Computed values

tetragonal SrTiO3(001) with TiO2 termination, initially bare, after exchange of 7.4 O/nm², each for 2 Cl, removal of one surface atom as TiCl4(g), 1.21 nm² cell | r2SCAN+rVV10 (remark: not checked against measurements; a rebuilt layer, which a real surface needn't reach; an upper bound) | removal energy at the easiest site found, with any ligands taken from the surface 1.87 eV
splitting of surface-bound SiH2I2 into surface-bound SiH2I and I on the Ni/Si-terminated (111) face of NiSi already carrying 7.8 adsorbed nickel atoms per square nanometer, 1.16 nm² cell | rev-vdW-DF2 (remark: this method missed its lab check on clean surfaces' barriers; a bond is so stretched that an adsorbate may be little more than its pieces; the path may rise further; only an estimate, as no saddle converged; further bonds break past the saddle) | reverse barrier referenced to the products adsorbed separately 0.38 eV
amorphous InGaZnO_x (In/Ga/Zn molar ratio 1/1/4), O atom (neighbours Ga at 1.90 Å (which has 4 O), Ga at 1.93 Å (4 O), Zn at 2.04 Å (4 O), In at 2.33 Å (5 O); 3.16 Å from the defect) at an O vacancy (charge 0; the missing O was bonded to 2 In and 2 Zn; nearest metals In at 1.5 Å, Zn at 1.8 Å, Zn at 2.2 Å, Ga at 3.0 Å and In at 3.1 Å), 1 eV broadening, energy scale calibrated to ZnO's measured peak | r2SCAN with a full core hole (remark: such values missed their lab check; a learned potential made the glass) | O K-edge XANES onset energy at σ = 0.25 Mb 532.68 eV | centroid energy of the O K-edge absorption spectrum between 528 and 548 eV 538.71 eV | position of the 1st of 2 absorption peaks at the O K edge 534.7 eV | position of the 2nd of 2 oxygen K-edge absorption peaks 539.3 eV
a-InGaZnO4, O atom (bonded to 1 In, 1 Ga and 2 Zn; 2.78 Å from the defect) at an O vacancy with one H 2.7 Å away (charge -1; as H on metal; the missing O was bonded to 1 In and 3 Zn; the metals nearest to the vacant site are In at 1.4 Å, Zn at 2.2 Å, Zn at 2.4 Å, Zn at 3.0 Å and In at 3.2 Å) | LAK on r2SCAN geometries (remark: such values missed their lab check; a learned potential made the glass; metals trap two of the electrons, and in HSE06 such forms are almost never as stable as charge +1; includes a lasting rearrangement of the glass) | ¹⁷O QCC (C_Q) 3.44 MHz
hydroxylated α-cristobalite SiO2(101) (single silanols, 4.9 OH/nm²), reaction OH* + tBuOH → OtBu* + H2O (surface group's replacement), 1.63 nm² cell | RPBE//r2SCAN+rVV10 (remark: not checked against measurements) | barrier height ΔE‡ referenced to the adsorbed reactant state 1.99 eV | transition state energy ETS referenced to the non-interacting reactants 1.65 eV | reverse energy barrier from the product state before desorption 1.60 eV
rhombohedral InGaZnO4 (R3m) with V substituting for 11.1% of the In (1.4×10²¹ dopants per cm³), crystal with Ga and Zn in separate layers, periodic array of neutral dopants, at the undoped r2SCAN lattice, site symmetry m, no spin-orbit coupling | DFT (r2SCAN) (remark: not checked against measurements; another form is close in energy, and other methods may prefer it; the relaxation didn't fully converge) | rms electron–defect scattering matrix element of the dopant multiplied by supercell volume Ω, for q = 0.73 Å⁻¹ at 1.51 eV from the conduction band edge 41 eV Å³
surface reaction MoO2Br2_ad → MoOBr2_ad + O_ad on Si-terminated Mo3Si(110) in the presence of 7.4 coadsorbed Br per nm², 1.35 nm² cell | harmonic transition-state theory on rev-vdW-DF2 (remark: this method missed its lab check on clean surfaces' barriers; the layer rearranges into a higher form than its reference, and a lower one may exist; no saddle, and the path may rise further; may be too fast, as any rise to the separated fragments isn't counted) | lg(k_fwd/s⁻¹) at 200 °C 3.7 | lg(k_fwd/s⁻¹) at 300 °C 4.9 | lg(k_fwd/s⁻¹) at 400 °C 5.7
hydroxylated α-Al2O3(0001) termination with 15.3 μ-OH/nm², Al atom (in C4H10AlO2; bonded to 2 O, and to 3 O of the surface) of the adsorbed product of the step O-AlMe(OiPr)* + H2O2 → O-Al(OMe)(OiPr)* + H2O (earlier: AlMe2(OiPr) monomer binds at O-H and loses Me as CH4), coverage 0.73 per nm² | PBEsol ΔSCF on r2SCAN+rVV10 geometries (remark: its lab check passed, but had no case like this; its calibration, in a metal, may not carry over; the product may have lower forms) | binding energy Eb of the aluminum 2p3/2 level with respect to the vacuum level of the surface without adsorbates (calibrated to one measured line) 77.46 eV
GaN(10-10), with one NH2 on each top Ga and one H on each top N, band of the rock of CH3 bonded to Si (mixed with the antisymmetric Si-C stretch of CH3 bonded to Si; the 2nd highest in wavenumber of 3 such; 2 modes per cell) at the reacting site after the step N-H* + SiMe3(NMe2) → N-SiMe3* + HNMe2, 1.0 nm² cell | r2SCAN+rVV10 (remark: the product may have lower forms) | portion of the band attributable to the stated motion 65 %
V_O–N complex near the a-HfO2/a-InGaZn4O7 interface, 0.9 Å into the amorphous InGaZn4O7 from interface 2 | hybrid DFT (HSE06) (remark: one site in one model; a metastable level; the glass itself may hold the carrier; the defect moves or rebonds away from this site; includes a wider rearrangement of the stack; this method missed its lab check) | thermodynamic transition level ε(+3/+2) relative to the valence band maximum of amorphous InGaZn4O7 2.08 eV
Cu(acac)2 adsorbed on Al/Cu-terminated θ-CuAl2(101), acac: acetylacetonate | rev-vdW-DF2 (remark: this method missed its lab check; some starts fell apart, so it may be short-lived) | binding energy to the surface (negative if bound) -4.47 eV | formation energy relative to Cu(s), CH4(g), H2O(g) and H2(g) 7.39 eV
MgF2(110), top Mg atom (originally bonded to 5 F) carrying 1 C2H5 (the surface has 1 F fewer), 1.58 nm² cell | r2SCAN+rVV10 | Bader partial charge on the magnesium atom 1.77 e | overall QTAIM (Bader) charge of the ligands -0.79 e | outward displacement of the Mg atom 0.09 Å | shortest Mg-surface bond distance, d_min 1.96 Å | Nb(Mg–surface), remaining 4
the aqueous reaction H2O2 + SnF3(OSi(OH)3) → SnF3(OOH) + Si(OH)4, undissociated molecules at 1 mol/L in pure water, no explicit solvent | r2SCAN-D4/SMD//B3LYP-D4 (remark: checked against only a few measurements) | Gibbs free energy of reaction at 25 °C 12.1 kJ/mol
isolated slab with 6 metal-atom layers built from bulk P42/nmc ZrO2 in the (101) orientation, indexed on a 3.6 × 3.6 × 5.2 Å cell, bare, doped with 1 Sn for Zr per 45 Å² cell, dopants in the outermost cation layer | LDA on r2SCAN+rVV10 geometries (remark: the same calculation in r2SCAN+rVV10 missed its lab check) | segregation energy from the film's middle (negative if favorable) -0.179 eV per Sn
gaseous CoCl(CO), name: carbonylchlorocobalt | G0W0@ωB97X-D3(BJ)//ωB97X-D3(BJ) (remark: not checked against measurements) | ionisation energy of occupied level 1, counted from the highest, degenerate levels grouped 9.2 eV | ionisation energy of occupied level 2, counted from the highest, degenerate levels grouped 9.6 eV | ionisation energy of occupied level 3, counted from the highest, degenerate levels grouped 10.1 eV | ionisation energy of occupied level 4, counted from the highest, degenerate levels grouped 10.7 eV | ionisation energy of occupied level 5, counted from the highest, degenerate levels grouped 10.9 eV | ionisation energy of occupied level 6, counted from the highest, degenerate levels grouped 11.0 eV
HfO4Zr in Pc, N in an interstitial position, net spin 1 μB at charge -2 and 0 μB at charge -3 | HISS (remark: one charge is never the lowest (negative U); the same atoms are lower as another defect; the host also self-traps holes; such values missed their lab check) | vertical PL energy, valence band hole captured by the defect at q = -3 1.79 eV | vertical photoionisation energy for hole release from charge state -2 5.17 eV